Computed values

Within OFR2, Li3Co2Ti2Hf (Ama2) (remark: doubtful: it includes the strain energy of another functional's geometry) is found to have a formation energy of 0.00 eV atom⁻¹. Co substituting for Zn in Cu2ZnGeTe4 (I-42m) (1 in 4) was studied in DFT (r2SCAN) (remark: doubtful: two programs disagree under PBEsol), where its substitution energy equals 0.94 eV. Within hybrid DFT (HSE06), a Se dopant on a S site in Al2SiS (I-42d) (6.25% Se substitution) is found to have an a-axis lattice constant of 5.554 Å, a cell length c of 11.28 Å, an average nearest-neighbor distance at the 4-coordinate dopant site of 2.514 Å and a volume change per atom of 0.518 %. Within HISS, a (101)-oriented surface of GaNb4Sb2 (I4/mcm) (8.9 Å thick film) (remark: doubtful: it includes the strain energy of another functional's geometry) is found to have a surface energy per unit area of 1.90 J m-2. A neutral Pt vacancy (site 1 of 4) in Pt8LaCa3 (P3m1) (36-atom cell, μ_i = μ_i(pure element)) was studied in DFT-PBEsol, where its formation energy equals 1.59 eV. Within mBEEF, a neutral Te vacancy (next to 1 Mo and 2 Ta) in Mo3TaSe6Te2 (Cm) (supercell of 24 atoms) (remark: doubtful: the average over energy may be far from the value at the Fermi level itself, and can even change the other way) is found to have a density of states within about 0.4 eV of the Fermi energy of 0.177 states/eV per atom. Within r2SCAN+rVV10, InCr5V6 (Immm) is found to have a density of states within about 0.4 eV of the Fermi energy of 0.853 states/eV per atom. Within DFT-PBEsol, a (100)-oriented surface of Mo2WO6 (P42/mnm) (4.9 Å thick film) is found to have a density of states within about 0.2 eV of the Fermi energy of 0.539 states/eV per atom. Within hybrid DFT (HSE06), Zr3Nb2HfGeSi2 (Amm2) is found to have a formation energy of -0.64 eV atom⁻¹. N substituting for O in cubic ReO3 (Pm-3m) (4.17% N) was studied in hybrid DFT (HSE06) (remark: doubtful), where its density of states within about 0.4 eV of the Fermi energy equals 0.199 states/eV per atom. Al8Au2Cu2Ca (C2/m) was studied in DFT (LDA) (remark: doubtful: it includes the strain energy of another functional's geometry), where its ΔH_mix relative to CaCu4Al8 (I4/mmm) and CaAu4Al8 (I4/mmm) equals -16.31 meV per atom. The (11-20) surface of LaAg2Zn (R-3m) (6.9 Å film) was studied in HSE12+SOC, where its electron work function equals 3.42 eV. A (10-11) film of MgSnP (about 8 Å thick (on the ordered crystal's own axes), with Si for the outermost Sn) was studied in SCAN+rVV10, where its density of states within about 0.2 eV of the Fermi energy equals 0.468 states/eV per atom. A Na dopant on a Lu site (site 2 of 2) in X1-Lu2SiO5 (1/8 substitution) was studied in r2SCAN+D3(BJ), where its total spin magnetic moment of the cell equals 2 Bohr magnetons and its maximum atom-resolved spin moment equals 0.464 Bohr magnetons. Sn3Pd2Ni6Sb (Pmm2) was studied in vdW-DF2, where its atomic volume equals 18.3 Å^3/atom. ordered SrPbSTe0.25Se0.75 (R3m) was studied in MACE-MPA-0 (machine-learned potential), where its θ_D from the mean sound velocity equals 219.4 K.